Calculated properties

| Formula | Space group | System | Theory | Remark | Defect formation energy [eV] |
|---|---|---|---|---|---|
| CuPt-ordered In₂AsP | R3m, #160 | neutral In-site vacancy (V_In), Wyckoff position 3a at (0, 0, 0), In-rich limit | r2SCAN+rVV10 | ends as As on In's site beside a vacancy of As | 3.40 |
| scandium gallium oxide (ScGaO₃) | C2/c, #15 | neutral Ga-site vacancy (V_Ga), under gallium-rich conditions | r²SCAN | - | 9.10 |